A Zn atom (with a share of the trapped electrons; neighbours O at 1.99, 1.99 and 2.17 Å; nearest metal Ga at 2.43 Å; 4.09 Å from the defect) at interstitial H (charge -1; as a hydroxyl; nearest metals In at 2.5 Å, Ga at 2.6 Å, Ga at 2.7 Å, In at 2.8 Å and Ga at 2.9 Å) in amorphous InGaZnO4 was studied in r2SCAN meta-GGA (remark: not checked against measurements; a learned potential made the glass; metals trap two of the electrons, and in HSE06 such forms are almost never as stable as charge +1; without the cell's charged background, about 0.2 eV higher per unit of positive charge; with the core hole its sign may differ), where its Zn 1s BE shift (initial state only) vs. mean Zn BE of the defect-free film equals 0.60 eV and its Zn 1s binding energy shift without final-state effects, relative to the same atom in the absence of the defect equals 0.26 eV.